Ba3 O9 Sc1 Ti2 (space group P$\bar{3}$m1), substitutional bismuth impurity at the titanium site (Bi$_{Ti}$), 1 out of 4 / DFT (PBEsol) / substitution energy: 5.86 eV
ordered Mg$_{0.5}$Zn$_{0.5}$S$_{0.625}$Te$_{0.375}$ (space group P3m1), substitutional bromine impurity at the sulfur site (Br$_{S}$) (site 3 of 5), 1 out of 15 / r²SCAN+D4 / substitution energy: 1.46 eV
A15 Mo$_{3}$Ir, substitutional lithium impurity at the iridium site (Li$_{Ir}$), 1 out of 8 / hybrid DFT (HSE06) (remark: doubtful: it includes the strain energy of another functional's geometry) / substitution energy: 1.50 eV
Hf1 S6 Ta1 Zr1, substitutional arsenic impurity at the sulfur site (As$_{S}$) (next to 1 Hf and 2 Zr) in a sheet, 1 out of 18 / DFT (PBEsol) / substitution energy: 2.14 eV
ordered Cd$_{0.625}$Hg$_{0.375}$Se$_{0.5}$Te$_{0.5}$ (space group Pm), substitutional arsenic impurity at the tellurium site (As$_{Te}$) (site 1 of 4), 1 out of 8 / hybrid DFT (HSE06) (remark: doubtful: it includes the strain energy of another functional's geometry) / substitution energy: 1.91 eV
MoIr3 (space group P63/mmc), Sr substituting for Mo, 1 in 6 / vdW-DF-C09 (remark: doubtful: it includes the strain energy of another functional's geometry) / substitution energy: 3.05 eV
ordered Mg$_{0.6}$Zn$_{0.4}$ (space group C2/m), substitutional copper impurity at the zinc site (Cu$_{Zn}$), 1 out of 12 / PET-MAD-S 1.6 (machine-learned potential) / substitution energy: 0.01 eV
Ir1 O2 (space group P4$_{2}$/mnm), substitutional gallium impurity at the iridium site (Ga$_{Ir}$), 1 out of 8 / DFT (PBEsol) / substitution energy: -2.63 eV
CaAuAs (space group P31m), S substituting for As (next to 3 Au and 6 Ca), 1 in 9 / PET-MAD-S 1.6 (machine-learned potential) / substitution energy: -0.97 eV
Bi1 O7 Y3 (space group Cmcm), substitutional sulfur impurity at the oxygen site (S$_{O}$) (site 3 of 4), 1 out of 28 / DFT (r2SCAN) / substitution energy: 3.75 eV
A15 V$_{3}$Pt, substitutional bismuth impurity at the vanadium site (Bi$_{V}$), 1 out of 24 / DFT (PBEsol) / substitution energy: 2.25 eV
Al1 Fe1 Hf1 Pd1 (space group I$\bar{4}$m2), substitutional cadmium impurity at the aluminum site (Cd$_{Al}$), 1 out of 8 / DFT (PBEsol) / substitution energy: 1.31 eV
MgLa4Zn (space group P4/mmm), Sn substituting for Mg, 1 in 4 / PET-OMat-S (machine-learned potential) / substitution energy: -1.35 eV
Mg2PN3 (space group Cmc21), Pb substituting for P, 1 in 8 / mBEEF (remark: doubtful: it includes the strain energy of another functional's geometry) / substitution energy: 8.44 eV
cinnabar (HgS) (space group P3$_{2}$21), substitutional silicon impurity at the mercury site (Si$_{Hg}$), 1 out of 12 / LAK (remark: doubtful: it includes the strain energy of another functional's geometry) / substitution energy: 1.74 eV
cubic TiS2 (space group Fd-3m), Si substituting for Ti, 1 in 16 / hybrid DFT (HSE06) / substitution energy: 3.02 eV
ordered Ge$_{2.5}$Si$_{4.5}$C (space group Pm), substitutional tin impurity at the silicon site (Sn$_{Si}$) (site 4 of 9), 1 out of 18 / DFT (LDA) (remark: doubtful: it includes the strain energy of another functional's geometry) / substitution energy: 0.83 eV
C1 W2 (space group P$\bar{3}$1m), substitutional titanium impurity at the tungsten site (Ti$_{W}$), 1 out of 18 / r²SCAN+rVV10 / substitution energy: -2.04 eV
W4SSe6Te (space group P3m1), I substituting for Te, 1 in 4 / rev-vdW-DF2 / substitution energy: 0.84 eV
La2Pd4As3Te (space group C222), Pb substituting for As (5-fold site), 1 in 9 / DFT (r2SCAN) / substitution energy: 0.81 eV
L10 VIr, substitutional tungsten impurity at the vanadium site (W$_{V}$), 1 out of 16 / PET-MAD-S 1.6 (machine-learned potential) / substitution energy: 0.65 eV
Rb2AcLaS4 (space group P2/m), I substituting for S (next to 2 Ac, 1 La and 3 Rb), 1 in 16 / MACE-MPA-0+D3(BJ) (machine-learned potential) / substitution energy: 0.83 eV
Hf1 K3 O9 Ta2 (space group P$\bar{3}$m1), substitutional antimony impurity at the tantalum site (Sb$_{Ta}$), 1 out of 6 / r²SCAN+D3(BJ)-ATM+SOC (remark: doubtful: it includes the strain energy of another functional's geometry) / substitution energy: 5.64 eV
Al1 Cr8 Zr3 (space group P3m1), substitutional hafnium impurity at the zirconium site (Hf$_{Zr}$) (next to 12 Cr and 4 Zr), 1 out of 9 / DFT (PBEsol) / substitution energy: -0.20 eV